Computed values

HSE predicts that the complex formed by a titanium dopant on a hafnium site and hydrogen at an interstitial site in ordered Hf0.5Zr0.5O2 in Pc, monoclinic (polar orthorhombic phase, Hf and Zr in alternate (001) planes, charge -2, spin 1/2, about C1 symmetry, nucleus: H with 1 Zr at 1.96 Å, 1 Hf at 1.98 Å and 2 O at 2.13 to 2.15 Å, part of the defect, 2.59 Å from the atom with the most spin) has a ¹H HFC Axx (principal value of smallest magnitude) of -6.29 MHz, a ¹H principal hyperfine coupling constant (intermediate in magnitude) of -6.79 MHz and a largest-magnitude principal value of the ¹H hyperfine tensor of 8.20 MHz.